amorphous In-Ga-Zn oxide (In:Ga:Zn = 1:3:2), O atom (bonded to 1 In, 1 Ga and 2 Zn; 3.63 Å from the defect) at an O vacancy holding one H (charge +1; as H on metal; the missing O was bonded to 2 Ga and 2 Zn; nearest metals Zn at 1.7 Å, Ga at 1.9 Å, Ga at 2.3 Å, Zn at 2.4 Å and Ga at 3.4 Å) by HSE06 on r2SCAN geometries (remark: such values missed their lab check; a learned potential made the glass) => oxygen-17 quadrupolar coupling C_Q 3.79 MHz
uncovered (110) face of molybdenum, surface Mo atom (bonded to 10 Mo, and to Hf of the adsorbate; 0.1 Å below the adsorbate-free surface's top heavy atom) beside intact adsorbed Hf(OiPr)4, surface concentration Γ = 0.65 nm⁻² by RPBE ΔSCF on r2SCAN+rVV10 geometries (remark: its lab check passed, but had no case like this) => Mo 3d5/2 BE (vs. EF, one-point calibration to experiment) 227.43 eV, XPS chemical shift of Mo 3d5/2 from the substrate component -0.47 eV